DFT results

At the DFT-PBE level, the (110) surface of rock-salt LuSe in Fm-3m (7.8 Å film) shows an electronic DOS in a window of about ±0.2 eV centered on the Fermi energy of 0.509 states/eV per atom.

At the PBE+D4 level, a (100) thin film of Ca3Hg2 (thickness of about 8 Å, with substitution of the outermost Hg by Tl) shows an electronic DOS in a window of about ±0.2 eV centered on the Fermi energy of 1.018 states/eV per atom.

At the DFT-PBEsol level, the (100) face of Ti3MoN2 in Imm2 (8.3 Å thin film) shows an electronic DOS in a window of about ±0.2 eV centered on the Fermi energy of 0.751 states/eV per atom.

At the PBE+D3(BJ) level, a two-dimensional crystal of TiSnS2Se2 in P2/m (2 monolayers) shows an electronic DOS in a window of about ±0.2 eV centered on the Fermi energy of 0.188 states/eV per atom.

According to DFT-PBEsol, ZnAl3C3 in R3m has an electronic DOS in a window of about ±0.2 eV centered on the Fermi energy of 0.461 states/eV per atom.

At the DFT-PBEsol level, a (111) thin film of Cr (thickness of about 11 Å, with substitution of the outermost Cr by Mn) shows an electronic DOS in a window of about ±0.2 eV centered on the Fermi energy of 0.827 states/eV per atom.

According to AM05, the (110) face of CaAu2Cd in Fm-3m (4.9 Å thin film) (remark: doubtful) has an electronic DOS in a window of about ±0.2 eV centered on the Fermi energy of 0.340 states/eV per atom.

At the rev-vdW-DF2 level, a two-dimensional crystal of Cr2MoS6 in C2/m (2 monolayers) shows an electronic DOS in a window of about ±0.2 eV centered on the Fermi energy of 0.571 states/eV per atom, a spin polarization near the Fermi level of 41.35 % and a largest on-site spin moment of 1.370 μ_B.